Within r²SCAN with HSE06 band edges, selenium substituting for oxygen (Se$_{O}$) in alpha-gallium(III) oxide is found to have a zero phonon line (electron capture at charge +1) of 2.78 eV, a relaxation energy (electron capture at charge +1) of 0.99 eV, a mean phonon energy (electron capture at charge +1) of 57 meV, a lower bound on the Huang Rhys factor (electron capture at charge +1) of 17.3, a classical barrier to nonradiative capture (electron capture at charge +1) of 0.80 eV and an emission width at 300 K (electron capture at charge +1) of 0.63 eV.

an Rh atom dissolved interstitially in amorphous HfAl$_2$O$_5$ (charge +1, mean over cells) was studied in PBEsol on r²SCAN geometries (remark: not checked against measurements; a learned potential made the glass; may be too low, as a lower state was found; a lower path may be missing), where its barrier to migrate 10 Å from its lowest site equals 2.27 eV.

Within GGA-PBEsol, diffusion of interstitial potassium in wurtzite beryllium oxide (space group P6$_3$mc, No. 186) (path: the lowest for long-range travel within one plane, charge +1) (remark: not checked against measurements) is found to have a lowest principal value of the saddle's elastic dipole less the ground state's orientation average (positive if it expands the crystal) of -9.4 eV, a middle principal value of the saddle's elastic dipole less the ground state's orientation average (positive if it expands the crystal) of -6.7 eV and a highest principal value of the saddle's elastic dipole less the ground state's orientation average (positive if it expands the crystal) of 17.5 eV.

Within r²SCAN+rVV10, a surface In atom (bonded to 3 P, and to O of the adsorbate; 2.6 Å below the adsorbate-free surface's top heavy atom) beside reacted RuO4 (split into O3Ru (on In and P) and O (on In and P)) on clean (110)-oriented InP surface (coverage 0.68 per nm²) (remark: other products may be lower) is found to have a shortest bond length In-P of 2.49 Å, a longest bond length In-P of 2.52 Å and a bond length In-O (to the adsorbate) of 2.22 Å.

Within PBE0-D3(BJ)//ωB97X-D3(BJ), the gas-phase protolysis VOCl3 + CH3CH(CH3)OH → VO(CH3CH(CH3)O)Cl2 + HCl (remark: the same calculation in ωB97M-V missed its lab check on transition metals' reaction enthalpies) is found to have a reaction enthalpy at 298 K of -26.4 kJ/mol.

Within RPBE on r²SCAN geometries, La migration by the vacancy mechanism in WC (space group P-6m2) (on W's site, paired with a vacancy of W, rich limits set by the pure elements or spontaneous vacancies, ignoring other compounds) (remark: the same calculation in r2SCAN missed its lab check; may not be converged with the cell's size; diffusion in real samples may be far faster) is found to have an activation energy of diffusion with equilibrium vacancies (W-rich) of 8.48 eV and an activation energy of diffusion with equilibrium vacancies (C-rich) of 8.08 eV.

Within r²SCAN, a hydrogen–silicon defect pair (H$_{i}$–Si$_{Al}$) in α-aluminum oxide (space group R$\bar{3}$c, No. 167) (net spin 1 μB at charge +1 and 0 μB at charge 0, in a metastable form at charge 0) (remark: one charge is never the lowest (negative U); from an extrapolated curve; such barriers missed their lab check, and real ones can be far lower) is found to have a classical capture barrier from the configuration-coordinate curves (hole capture at charge 0) of 0.29 eV.

Within CCSD(T)//ωB97X-D3(BJ), gaseous HfCl2(NEtMe) (name: dichloro(ethylmethylamido)hafnium) (remark: not checked against measurements) is found to have a vertical ionization energy of 6.91 eV, an adiabatic ionization energy (the cation is rearranged) of 6.46 eV, a vertical electron affinity of 0.88 eV, an adiabatic electron affinity of 0.98 eV and an anion vertical detachment energy of 1.14 eV.

a single H adatom on Rh(110) was studied in RPBE (remark: not checked against measurements), where its adsorption energy from the free atom (negative if bound) equals -2.601 eV.

F diffusion into the Si/Ti-terminated TiSi(210) surface (axes b < c < a, 1.0 F atoms/nm², from its most stable site up to 2.15 Å deep to that 2.15 to 4.3 Å deep) was studied in RPBE + harmonic transition-state theory on rescaled rev-vdW-DF2 geometries and vibrations (remark: not checked against measurements; a host atom moved far off its site; the saddle leads to a state with a displaced host atom), where its log10 of the rate constant in s⁻¹ (200 °C) equals 1.3, its log10 of the rate constant in s⁻¹ (300 °C) equals 3.3 and its log10 of the rate constant in s⁻¹ (400 °C) equals 4.7.

Within binary-encounter-Bethe (BEB) theory on G0W0 levels//ωB97X-D3(BJ), gaseous SiEtCl (name: chloro(ethyl)silicon) (remark: this method missed its lab check) is found to have a peak total electron-impact ionization cross section of 13.2 Å².

S substituting for Cu at the (112)[1-10] symmetric tilt grain boundary in θ-CuAl2 (1.21 solute atoms per nm²) was studied in RPBE (remark: not checked against measurements; may include another fault beside the boundary; a lower structure may exist), where its segregation energy from the same sort of site in bulk CuAl2 (negative if bound) (most stable site) equals -0.90 eV.